According to HSE06, N on O's site with added F near the interface of amorphous SiO₂ on amorphous InGaZnO₄ (model 2) (6.4 Å from interface 1 on the amorphous InGaZnO₄ side) (remark: one site in one model; a metastable level; includes a wider rearrangement of the stack; this method missed its lab check) has a transition level above valence band of amorphous InGaZnO4 (+2/+1) of 1.18 eV.
At the HSE06 level, substitutional fluorine on the oxygen site paired with an interstitial hydrogen atom in monoclinic HfO₂ (P2₁/c) (charge -1, spin 1/2, on the O site with 3 Hf at a mean 2.08 Å, about C1 symmetry, nucleus: F with 1 H at 2.14 Å and 3 Hf at 2.18 to 2.27 Å, part of the defect, 2.19 Å from the atom with the most spin) (remark: this charge is never the stable one; in a test radical the isotropic part was over 25% off the all-electron value) shows an isotropic ¹⁹F hyperfine coupling a of 13.2 MHz and an axial ¹⁹F hyperfine coupling b (A∥ = a + 2b) of 4.91 MHz.
At the HSE06 on r²SCAN geometries level, a Zn atom (bonded to 4 O; 3.51 Å from the defect) at interstitial H (charge -1; as H on metal; nearest metals Zn at 1.8 Å, In at 1.9 Å, Zn at 2.5 Å, In at 3.4 Å and Zn at 3.5 Å) in amorphous InGaZnO4 (cooled at 3 K/ps) (remark: such values missed their lab check; a learned potential made the glass; usually not the lowest form at this charge; includes a lasting rearrangement of the glass) shows a quadrupole coupling C_Q of ⁶⁷Zn of -12.6 MHz.
At the HSE06-D3(BJ)//r²SCAN+rVV10 level, the reaction Ga* + 3 F* + 2 CH3OH(g) → Ga vacancy + GaF(OCH3)2(g) + 2 HF(g) at a top Ga atom (originally bonded to 3 F and 2 O) on fluorinated β-Ga₂O₃ (010) surface with an F coverage of 11.6 nm⁻² (lateral cell area of 1.37 nm²) (remark: r2SCAN+rVV10 missed its lab check on which materials etch; the surface is metastable, as it has a lower form) shows an overall reaction energy per atom removed of 4.81 eV.
According to rev-vdW-DF2, SiPh(OMe)3 adsorbed on bare Mo(110) (non-dissociative adsorption, θ = 0.65 nm⁻²) (remark: the same calculation in r2SCAN+rVV10 missed its lab check) has an adsorption energy (negative if bound) of -4.17 eV.
According to LAK on r²SCAN geometries, an O atom (bonded to 2 In, 1 Ga and 1 Zn at 1.90 to 2.36 Å) in amorphous indium gallium zinc oxide with an atomic ratio of In:Ga:Zn = 2:1:2 (defect-free, melt-quenched sample 3) (remark: such values missed their lab check; a learned potential made the glass) has a quadrupole coupling C_Q of ¹⁷O of -3.63 MHz.
According to B3LYP-D4/C-PCM, the second intermediate in the aqueous cleavage of the Ge-Si bond of Ge(SiH3)(OH)2-SiH3 (a cluster model of SiGe) by OH⁻ with N(CH3)4⁺ (3 further explicit waters, etchant at 1 mol/L, its parts already together, associative path; at this point: with the bond broken and a new group on the center) has a Ge-Si distance (bond to the leaving group) of 4.217 Å.
According to HSE06, La_Zr in the TiN(001)/m-ZrO₂(010)/TiN(001) stack with 5.5 excess O per nm² (interface 1, m-ZrO₂ side, 5.9 Å from the electrode's surface plane, site bonded to 7 O, 9.2×10¹³ /cm²) (remark: one site in one model; a hybrid's energy for a metal is a doubtful reference; not checked against measurements) has a formation energy at the electrode's Fermi level (against double hcp La and hcp Zr) of 1.17 eV.